First-principles data

| Crystal | Symmetry | Theory | Remark | Result |
|---|---|---|---|---|
| Ra₃Mn₂O₈ | R-3m | r2SCAN+U | - | mean Bader basin volume (Ra) 26.2 Å³; mean Bader basin volume (Mn) 7.6 Å³; mean Bader basin volume (O) 15.3 Å³ |
| SmPt3B | P4mm | r2SCAN | metallic, and in good metals electrons carry most of the heat | bulk over shear modulus 2.90; longitudinal sound speed 4.26 km/s; transverse sound speed 2.07 km/s; mean sound speed 2.33 km/s; Debye temperature 274 K; minimum lattice thermal conductivity 0.73 W/(m K) |
| Sc₂Co₅GeB₂ | P4/mbm | r2SCAN | - | computed band gap 0.00 eV |
| CsAgBr₆ | P-1 | r2SCAN+rVV10 shifted to the HSE06 gap | - | refractive index at 589 nm (at 24° from c) 1.59; refractive index at 589 nm (at 21° from b) 1.73; refractive index at 589 nm (at 58° from a) 3.30 |